According to DFT-HSE06, Cu on Zn's site next to Si on Zn's site in wurtzite ZnO [P63mc] (in its lowest form at each charge) (remark: a doubtful electronic state; it may have changed its form; not checked against measurements) has a transition level above the valence band top at -2% biaxial strain in the (001) plane (+2/+1) of 1.786 eV.